According to DFT-r2SCAN, AuAg<sub>3</sub>Ba<sub>4</sub>Sb<sub>4</sub> (space group C2, #5) has an alloy formation enthalpy from the I41md parent compounds BaAgSb and BaAuSb of 1.503 meV per atom.
At the r2SCAN+SOC level, AuAgBa<sub>2</sub>Sb<sub>2</sub> (space group Pc, #7) (remark: doubtful: it includes the strain energy of another functional's geometry) shows an alloy formation enthalpy from the I41md parent compounds BaAgSb and BaAuSb of 2.343 meV per atom.